Computed values

Formula & Space group & Theory & Remark & Result \\
\hline
I4/mcm CuAl2(101) on P21/m HfSe3(101) & - & r²SCAN+rVV10 & this method failed a lab check: work of separation & work of separation 1.11 J/m² \\
ML PbI$_2$ on a Cd (0001) electrode & - & r²SCAN+rVV10 & - & unrelaxed work of separation 0.264 J/m²; spacing 3.57 Å; work function of the contact 3.90 eV; change of vacuum level on adding the sheet -0.106 eV \\
Pm-3m LaCd(100) on P4/nmm WO3(001) & - & r²SCAN+rVV10 with HSE06 band edges & this method failed a lab check: a barrier's change between two metals on one substrate & electron barrier -0.984 eV; hole barrier 2.65 eV \\
YGe$_3$ (001)/InSe (0001) (P6$_3$/mmc) & - & r²SCAN+rVV10 with HSE06 band edges & this method failed a lab check: a barrier's change between two metals on one substrate & electron barrier -0.243 eV; hole barrier 1.37 eV \\
TeO$_2$ (101)/Te$_2$SO$_7$ (010) heterojunction & - & r²SCAN+rVV10 with HSE06 band edges & - & valence offset (film less substrate) 2.46 eV; conduction offset (film less substrate) 1.76 eV \\
P-6m2 TaN(10-11) on Fd-3m ZnAl2O4(110), fit 2 & - & r²SCAN+rVV10 with HSE06 band edges & this method failed a lab check: a barrier's change between two metals on one substrate & electron barrier 2.12 eV; hole barrier 3.92 eV \\
Sc$_4$ZrO & C2/m & r2SCAN meta-GGA & the crystal is unstable & energy given off on taking up solid Mg 0.63 eV per Mg atom \\
NiBr$_2$ (0001) on a BeO (11$\bar{2}$0) substrate & - & r²SCAN+rVV10 & - & work of separation 0.287 J/m²; shortest distance across 3.17 Å; interface dipole -0.157 eV \\
Mg$_2$Sn (110)/K$_2$PdCl$_6$ (110) heterojunction & - & r²SCAN+rVV10 with HSE06 band edges & - & valence offset (film less substrate) 2.03 eV; conduction offset (film less substrate) -0.0624 eV \\
PdCu$_3$ (110) on a RbYS$_2$ (10$\bar{1}$4) substrate & - & r²SCAN+rVV10 & - & shortest distance across 2.22 Å; interface dipole 1.60 eV \\
film of IrLa on a-ZrO$_2$ & - & r2SCAN meta-GGA & a learned potential made the glass; this method failed a lab check: effective work function on HfO₂ & effective work function 3.61 eV \\
film of OsTa on a-HfO$_2$ & - & r2SCAN meta-GGA & a learned potential made the glass; this method failed a lab check: effective work function on HfO₂ & effective work function 3.93 eV \\
Pa-3 RuS2(100) on P4/nmm SnO(001) & - & r²SCAN+rVV10 & - & work of separation 1.36 J/m²; shortest distance across 2.65 Å; interface dipole 1.14 eV \\
InGaAs$_2$ (110)/WGe$_2$ interface & - & r2SCAN meta-GGA & - & interface energy 1.33 J/m² \\
GaS/W$_{0.25}$Mo$_{0.75}$Se$_2$ vdW heterojunction & - & r²SCAN+rVV10 with HSE06 band edges & this method failed a lab check: barrier for holes & hole barrier from the lower sheet into the upper 1.28 eV \\
TiS$_2$ (0001) on a cubic C (100) substrate, lattice match 3 & - & r²SCAN+rVV10 & - & shortest distance across 1.74 Å \\
AlB2-type YSi$_2$ (11$\bar{2}$0) on an YPO$_4$ (100) substrate & - & r²SCAN+rVV10 & this method failed a lab check: work of separation & work of separation 0.539 J/m² \\
TaN (10$\bar{1}$0) (P$\bar{6}$m2) on an AuSn$_4$ (010) substrate & - & r²SCAN+rVV10 & - & work of separation 0.978 J/m²; shortest distance across 2.29 Å; contact potential 1.07 eV \\
SnSe$_2$ (0001) on a SrTiN$_2$ (001) substrate & - & r²SCAN+rVV10 & - & work of separation 0.631 J/m²; shortest distance across 3.15 Å; interface dipole 2.58 eV \\
I4/mmm WSi2(001) on Fm-3m ZrN(100), fit 2 & - & r²SCAN+rVV10 & - & work of separation 2.22 J/m²; shortest distance across 2.63 Å; contact potential 2.46 eV \\
WS$_2$ (0001) on a rhombohedral CuAlO$_2$ (11$\bar{2}$0) substrate & - & r²SCAN+rVV10 & - & work of separation 0.448 J/m²; shortest distance across 2.74 Å; interface dipole 0.0725 eV \\
Fm-3m ThN(100) on P63/mcm Zr5Al3C(10-10) & - & r²SCAN+rVV10 & - & work of separation 2.09 J/m²; shortest distance across 2.06 Å; contact potential -2.21 eV \\
SrF$_2$ (110) on a cubic C (110) substrate, lattice match 2 & - & r²SCAN+rVV10 & - & shortest distance across 2.98 Å \\
Au (100) on a Rh$_2$S$_3$ (100) substrate & - & r²SCAN+rVV10 & this method failed a lab check: work of separation & work of separation 1.43 J/m² \\